| Compound | System | Method | Remark | Result |
|---|---|---|---|---|
| SiO2 on the polar faces of 4H-SiC | C atom (bonded to 1 H at 1.09 Å and 3 Si at 1.85 to 1.86 Å; bonded to the added H; 3.9 Å into the 4H-SiC from the interface at the Si face (0001) of 4H-SiC) at a Si vacancy with added 2 H (charge -2; 3.4 Å into the 4H-SiC from the interface at the Si face (0001) of 4H-SiC) in a stack | HSE06 ΔSCF | atoms' shifts narrowly missed their lab check; one small model of the interface | C 1s XPS chemical shift from the mean binding energy in the defect-free 4H-SiC interior -1.05 eV |
| hydroxylated α-cristobalite SiO2(101) (single silanols, 4.9 OH/nm²) | C atom (in a molecule with no bond to the surface; bonded to H, 2 C and Ir; one of 8 alike) of intact adsorbed (1,3-cyclohexadiene)(methylcyclopentadienyl)iridium, at a coverage of 0.61/nm² | HSE06 ΔSCF on r²SCAN+rVV10 geometries | not checked against measurements | core-level C 1s binding-energy shift (relative to C bonded to H, 2 C and Ir in gaseous Ir(MeCp)(chd), a mean over 8 such atoms) 0.05 eV |
| clean (001)-oriented monoclinic HfO2 surface | C atom (in C3H9Si; bonded to 3 H and Si; C-Si 1.88 Å) of reacted SiHMe3 (split into C3H9Si (on Hf and O) and H (on Hf)), at a coverage of 0.95/nm² | r²SCAN ΔSCF on r²SCAN+rVV10 geometries | not checked against measurements; the surface is metastable, as it has a lower form; other products may be lower | core-level C 1s binding-energy shift (relative to C bonded to 3 H and Si in gaseous SiHMe3) 0.02 eV; initial-state part of the C 1s shift (relative to C bonded to 3 H and Si in gaseous SiHMe3) 1.48 eV; final-state (screening) part of the C 1s shift (relative to C bonded to 3 H and Si in gaseous SiHMe3) -1.46 eV |
| hydroxylated α-Al2O3(0001), with 15.3 bridging OH per nm² | C atom (in CH3Al; bonded to 3 H and Al) of the adsorbed product of the step O-H* + O-AlMe2* → (O)2AlMe* + CH4 (earlier: AlMe3 monomer binds at O-H and loses Me as CH4), coverage 0.73 per nm² | PBEsol ΔSCF on r²SCAN+rVV10 geometries | not checked against measurements; the product may have lower forms | shift in C 1s binding energy from that of C bonded to 3 H and Al in gaseous trimethylaluminum (TMA) -1.68 eV |
| (0001) surface of β-Si3N4 with NH2 and NH coverages of 6.0 and 6.0 nm⁻² | C atom (in C6H18N3Zr; bonded to 3 H and N; one of 6 alike) of the adsorbed product of the step N-H* + Zr(NMe2)4 → N-Zr(NMe2)3* + HNMe2, at a coverage of 0.67/nm² | PBEsol ΔSCF on r²SCAN+rVV10 geometries | not checked against measurements; the product may have lower forms | C 1s core-level shift (CLS) vs. gas-phase Zr(NMe2)4 C bonded to 3 H and N, mean of 8 alike atoms -1.70 eV |
| clean β-Ga2O3(010) surface | C atom (in C2H6N; bonded to 3 H and N; one of 2 alike) of the adsorbed product of the step Hf(NMe2)4 → Hf(NMe2)3* + NMe2*, at a coverage of 0.73/nm² | r²SCAN ΔSCF on r²SCAN+rVV10 geometries | not checked against measurements; the surface is metastable, as it has a lower form; the product may have lower forms | core-level C 1s binding-energy shift relative to C bonded to 3 H and N in gaseous Hf(NMe2)4, a mean over 8 such atoms 0.29 eV; initial-state part of the C 1s shift relative to C bonded to 3 H and N in gaseous Hf(NMe2)4, a mean over 8 such atoms 1.32 eV; ΔBE_final(C 1s) vs. gas-phase TDMAHf, C with 3 H and N neighbours, mean over 8 such atoms -1.03 eV |
| bare monoclinic ZrO2(-111) | C atom (bonded to 4 F) of intact adsorbed CF4, coverage 0.75 per nm² | HSE06 ΔSCF on r²SCAN+rVV10 geometries | not checked against measurements; less sure, as electrons probably drifted into a level that the hole pulls down | C 1s CLS relative to C coordinated to 4 F in an isolated CF4 molecule -0.41 eV |
| adsorbate-free Cu(100) | C atom (bonded to 3 F and C; one of 2 alike) of intact adsorbed hexafluoroacetylacetone (enol), at a coverage of 0.99/nm² | RPBE ΔSCF on r²SCAN+rVV10 geometries | not checked against measurements | core-level C 1s binding-energy shift (relative to C bonded to 3 F and C in gaseous Hhfac, a mean over 2 such atoms, after adding the adsorbate-free surface's work function) -2.96 eV |
| bare W(110) | C atom (bonded to 3 H and C; one of 3 alike) of intact adsorbed (2,4-dimethylpentadienyl)(ethylcyclopentadienyl)ruthenium, coverage 0.88 per nm² | r²SCAN ΔSCF on r²SCAN+rVV10 geometries | not checked against measurements; partly dissociated, with a bond stretched by over 18% | core-level C 1s binding-energy shift (relative to C bonded to 3 H and C in gaseous Ru(EtCp)(dmpd), C-C 1.50 Å, after adding the adsorbate-free surface's work function) -0.33 eV; initial-state part of the C 1s shift (relative to C bonded to 3 H and C in gaseous Ru(EtCp)(dmpd), C-C 1.50 Å, after adding the adsorbate-free surface's work function) 1.61 eV; final-state (screening) part of the C 1s shift (relative to C bonded to 3 H and C in gaseous Ru(EtCp)(dmpd), C-C 1.50 Å, after adding the adsorbate-free surface's work function) -1.94 eV |
| (2×1)-reconstructed Si(100) surface with each dimer atom capped by one F | C atom (in C4F5; bonded to 2 C and F) of reacted hexafluorobutadiene (split into C4F5 (on Si) and F (on Si)), at a coverage of 0.85/nm² | PBEsol ΔSCF on r²SCAN+rVV10 geometries | not checked against measurements; other products may be lower | C 1s BE shift referenced to C bonded to 2 C and F in gas-phase C4F6 -1.01 eV |
| clean Ge(100)-p(2×2) surface with asymmetric dimers | C atom (in C2H6N; bonded to 3 H and N; one of 2 alike) of the adsorbed product of the step Sn(NMe2)4 → Sn(NMe2)3* + NMe2*, at a coverage of 0.78/nm² | HSE06 ΔSCF on r²SCAN+rVV10 geometries | not checked against measurements; the product may have lower forms | C 1s core-level shift relative to C bonded to 3 H and N in gas-phase Sn(NMe2)4 -0.92 eV |